Computed values

SiGe (space group P1, triclinic) (at 2.5 GPa) was studied in DFT (PBE), where its frequency of the lowest Γ-point optical mode (negative values denote imaginary frequencies) equals 81.24 cm^-1.

GaAl₃N₄ (space group P3m1, trigonal) (+1.6% uniaxial strain along [0001]) was studied in DFT (PBEsol), where its frequency of the lowest Γ-point optical mode (negative values denote imaginary frequencies) equals 128.7 cm^-1, its mean clamped-ion dielectric constant equals 4.873, its polarization-averaged long-wavelength refractive index equals 2.207 and its refractive index difference ne − no equals 0.055.

Within SevenNet-0 (machine-learned potential), LiGaF₄ (space group R-3m, rhombohedral) is found to have a frequency of the lowest Γ-point optical mode (negative values denote imaginary frequencies) of -55.28 cm^-1.

Within DFT (PBEsol), Ag₅CdSn₂ (space group Pmm2, orthorhombic) is found to have a frequency of the lowest Γ-point optical mode (negative values denote imaginary frequencies) of 49.53 cm^-1.

La2Pd2ZnSn (space group Pc) was studied in DFT (PBEsol), where its frequency of the lowest Γ-point optical mode (negative values denote imaginary frequencies) equals 37.95 cm^-1.

Within DFT (PBE), hcp Y (space group P6₃/mmc, hexagonal) (+1.2% biaxial strain in the (0001) plane) is found to have a frequency of the lowest Γ-point optical mode (negative values denote imaginary frequencies) of 90.65 cm^-1.

Ge2SnN4 (space group R3m) was studied in PET-OMAD-S (machine-learned potential), where its frequency of the lowest Γ-point optical mode (negative values denote imaginary frequencies) equals 124.1 cm^-1.

Within DFT (PBE), Mg₄SiGe (space group R-3m, rhombohedral) is found to have a frequency of the lowest Γ-point optical mode (negative values denote imaginary frequencies) of 98.16 cm^-1.

Within MACE-MPA-0 (machine-learned potential), AuInAsCl (space group R3m) is found to have a frequency of the lowest Γ-point optical mode (negative values denote imaginary frequencies) of -61.38 cm^-1.

Within DFT (PBE), Sc₂InAlN₄ (space group Cm, monoclinic) is found to have a frequency of the lowest Γ-point optical mode (negative values denote imaginary frequencies) of 143.9 cm^-1 and a mean clamped-ion dielectric constant of 8.733.

Mn₃Fe₃GaSi (space group R3m, rhombohedral) was studied in MACE-MPA-0 (machine-learned potential), where its frequency of the lowest Γ-point optical mode (negative values denote imaginary frequencies) equals 124.4 cm^-1.

Within SevenNet-0 (machine-learned potential), Sn₂ScTaO₆ (space group P4/mmm, tetragonal) is found to have a frequency of the lowest Γ-point optical mode (negative values denote imaginary frequencies) of -221.6 cm^-1.

A two-dimensional (2D) nanosheet of Sb₂SeTe₂ (+2% biaxial strain in its plane) was studied in PET-MAD-S 1.6+D3(BJ) (machine-learned potential), where its frequency of the lowest Γ-point optical mode (negative values denote imaginary frequencies) equals 50.43 cm^-1.

Within DFT (PBE), NaMgAs (space group P4/nmm, tetragonal) (+1.2% biaxial strain in the (001) plane) is found to have a frequency of the lowest Γ-point optical mode (negative values denote imaginary frequencies) of 69.73 cm^-1.

Within DFT (PBEsol), rock-salt CsF (+2% biaxial strain in the (001) plane) is found to have a frequency of the lowest Γ-point optical mode (negative values denote imaginary frequencies) of 90.63 cm^-1.

Ga3AlAs4 (space group P3m1) was studied in DFT (PBEsol), where its frequency of the lowest Γ-point optical mode (negative values denote imaginary frequencies) equals 49.80 cm^-1.

Ba6SnSiO10 (space group I-42m) was studied in MACE-MPA-0 (machine-learned potential), where its frequency of the lowest Γ-point optical mode (negative values denote imaginary frequencies) equals -68.39 cm^-1.

Fe9Pt2Co (space group P4/mmm) was studied in PET-OMat-S (machine-learned potential), where its frequency of the lowest Γ-point optical mode (negative values denote imaginary frequencies) equals 90.92 cm^-1.

Within optB88-vdW, 2H-WSe2 (space group P63/mmc) (-3.6% biaxial strain in the (0001) plane, other dimensions held) is found to have a frequency of the lowest Γ-point optical mode (negative values denote imaginary frequencies) of 24.16 cm^-1.

Measurements on HfO2 (phase not stated) at ambient pressure find an electronic permittivity of 4 (refractive index squared) and a refractive index of 2.08 (at 600 nm, 298 K). cotunnite HfO₂ (space group Pnma, orthorhombic) (at 3 GPa) was studied in DFT (PBE), where its frequency of the lowest Γ-point optical mode (negative values denote imaginary frequencies) equals 80.57 cm^-1, its mean clamped-ion dielectric constant equals 5.653 and its polarization-averaged long-wavelength refractive index equals 2.377.

Within MACE-MPA-0 (machine-learned potential), Sn4S5Se3 (space group R3m) is found to have a frequency of the lowest Γ-point optical mode (negative values denote imaginary frequencies) of 53.47 cm^-1.

Within PET-OMAD-S (machine-learned potential), Ti₇NbN₈ (space group C2/m, monoclinic) is found to have a frequency of the lowest Γ-point optical mode (negative values denote imaginary frequencies) of 70.64 cm^-1.

Within SevenNet-l3i5 (machine-learned potential), Sb₂Ga₂P₃Cl₃ (space group Pmm2, orthorhombic) is found to have a frequency of the lowest Γ-point optical mode (negative values denote imaginary frequencies) of -139.2 cm^-1.

RhAgCuAl (space group F-43m, cubic) was studied in SevenNet-0 (machine-learned potential), where its frequency of the lowest Γ-point optical mode (negative values denote imaginary frequencies) equals 132.5 cm^-1.